We ran PBE0-D3(BJ) on r2SCAN+rVV10 geometries on the reaction Zr-O + NH3 → Zr-NH2 + H-O of one molecule with one Zr-O bond in amorphous Zr2Al2O7 (at one 2.02 Å bond picked as typical, with the attacked Zr bonded to 7 O, and the leaving O to 1 Al and 2 Zr at angles of 106° and 121° to the bond) (remark: not checked against measurements; a learned potential made the glass; other bonds change too; the search is unsure in glasses with a metal; includes a lasting rearrangement of the glass) and found that its energy of the molecule beside the bond before it reacts (relative to the free gas and the empty glass) is 2.57 eV.
We ran r2SCAN on r2SCAN+rVV10 geometries on the reaction Ti-O + NH3 → Ti-NH2 + H-O of one molecule with one Ti-O bond in TiSi2O6 glass (at one 1.82 Å bond picked for a low transition state, with the attacked Ti bonded to 4 O, and the leaving O to 2 Ti at an angle of 131° to the bond) (remark: not checked against measurements; a learned potential made the glass; the search is unsure in glasses with a metal) and found that its energy of the molecule beside the bond before it reacts (relative to the free gas and the empty glass) is -0.73 eV.
We ran PBE0-D3(BJ) on r2SCAN+rVV10 geometries on the reaction Si-O + HCl → Si-Cl + H-O of one molecule with one Si-O bond in La2Si2O7 glass (at one 1.69 Å bond picked as typical, with the attacked Si bonded to 4 O, and the leaving O to 2 Si and 1 La at angles of 90° and 135° to the bond) (remark: not checked against measurements; a learned potential made the glass; other bonds change too; the search is unsure in glasses with a metal; includes a lasting rearrangement of the glass) and found that its energy of the molecule beside the bond before it reacts (relative to the free gas and the empty glass) is 3.26 eV.
We ran rev-vdW-DF2 on r2SCAN+rVV10 geometries on the reaction In-O + H2S → In-SH + H-O of one molecule with one In-O bond in InGaZnO4 glass (at one 2.12 Å bond picked as typical, with the attacked In bonded to 5 O, and the leaving O to 4 In at angles of 90°, 99° and 117° to the bond) (remark: not checked against measurements; a learned potential made the glass; other bonds change too; the search is unsure in glasses with a metal) and found that its energy of the molecule beside the bond before it reacts (relative to the free gas and the empty glass) is 3.44 eV.
When the reaction Se-Se + CH3OH → Se-OCH3 + H-Se of one molecule with one Se-Se bond in GeSe2 glass (at one 2.38 Å bond picked for a low transition state, with the attacked Se bonded to 1 Ge and 1 Se, and the leaving Se to 1 Ge and 1 Se at an angle of 96° to the bond) is calculated with rev-vdW-DF2 on r2SCAN+rVV10 geometries (remark: not checked against measurements; a learned potential made the glass; counted from a lower form of the glass), the energy of the molecule beside the bond before it reacts (relative to the free gas and the empty glass) is -0.64 eV.
We ran PBE0-D3(BJ) on r2SCAN+rVV10 geometries on the reaction Ge-Ge + HCl → Ge-Cl + H-Ge of one molecule with one Ge-Ge bond in GeSe glass (at one 2.47 Å bond picked as typical, with the attacked Ge bonded to 2 Se and 2 Ge, and the leaving Ge to 2 Se and 2 Ge at angles of 91°, 102° and 151° to the bond) (remark: not checked against measurements; a learned potential made the glass) and found that its energy of the molecule beside the bond before it reacts (relative to the free gas and the empty glass) is -0.40 eV.
When the reaction Ti-O + NH3 → Ti-NH2 + H-O of one molecule with one Ti-O bond in SrTiO3 glass (at one 1.83 Å bond picked as typical, with the attacked Ti bonded to 5 O, and the leaving O to 2 Ti and 2 Sr at angles of 90°, 94° and 129° to the bond) is calculated with r2SCAN on r2SCAN+rVV10 geometries (remark: not checked against measurements; a learned potential made the glass; other bonds change too; the search is unsure in glasses with a metal), the energy of the molecule beside the bond before it reacts (relative to the free gas and the empty glass) is 0.93 eV.
When the reaction Si-C + HBr → Si-Br + H-C of one molecule with one Si-C bond in amorphous silicon oxycarbide with 9% C and no H (modelled as Si42C10O64) (at one 1.88 Å bond picked for a low transition state, with the attacked Si bonded to 2 O and 2 C, and the leaving C to 4 Si at angles of 87°, 109° and 139° to the bond) is calculated with rev-vdW-DF2 on r2SCAN+rVV10 geometries (remark: not checked against measurements; the glass is a bond-switching model), the energy of the molecule beside the bond before it reacts (relative to the free gas and the empty glass) is -0.44 eV.
When the reaction Si-O + HBr → Si-Br + H-O of one molecule with one Si-O bond in amorphous Si40O40N18C10H14 cell representing SiOCN with 11 at.% H (at one 1.63 Å bond picked for a low transition state, with the attacked Si bonded to 4 O, and the leaving O to 2 Si at an angle of 156° to the bond) is calculated with r2SCAN on r2SCAN+rVV10 geometries (remark: not checked against measurements; the glass is a bond-switching model), the energy of the molecule beside the bond before it reacts (relative to the free gas and the empty glass) is -0.28 eV.
We ran rev-vdW-DF2 on r2SCAN+rVV10 geometries on the reaction Y-O + NH3 → Y-NH2 + H-O of one molecule with one Y-O bond in amorphous Y2Si2O7 (at one 2.26 Å bond picked for a low transition state and for a low product, with the attacked Y bonded to 8 O, and the leaving O to 1 Si and 2 Y at angles of 98° and 141° to the bond) (remark: not checked against measurements; a learned potential made the glass; other bonds change too; the search is unsure in glasses with a metal) and found that its energy of the molecule beside the bond before it reacts (relative to the free gas and the empty glass) is -0.60 eV.
When the reaction Ge-O + HBr → Ge-Br + H-O of one molecule with one Ge-O bond in amorphous GeO2 (at one 1.75 Å bond picked as typical, with the attacked Ge bonded to 4 O, and the leaving O to 2 Ge at an angle of 135° to the bond) is calculated with rev-vdW-DF2 on r2SCAN+rVV10 geometries (remark: not checked against measurements; a learned potential made the glass), the energy of the molecule beside the bond before it reacts (relative to the free gas and the empty glass) is -0.45 eV.
When the reaction Si-CH3 + H2S → Si-SH + CH4 of one molecule with one Si-CH3 bond in organosilicate glass (SiCOH) in porous form (methyl:Si = 2:3, cell formula Si27C18O45H54) (at one 1.84 Å bond picked as typical, with the attacked Si bonded to 3 O and 1 C, and the leaving C to 3 H and 1 Si at angles of 110°, 111° and 111° to the bond) is calculated with PBE0-D3(BJ) on r2SCAN+rVV10 geometries (remark: not checked against measurements; the glass is a bond-switching model), the energy of the molecule beside the bond before it reacts (relative to the free gas and the empty glass) is -0.40 eV.